{"compound": "3C-SiC", "space_group": "F-43m", "method": "SCAN", "remark": "doubtful: it includes the strain energy of another functional's geometry", "ΔHf [eV/atom]": -0.34, "experiment": "formation enthalpy -65.3 kJ/mol (β, cubic, 298 K)"}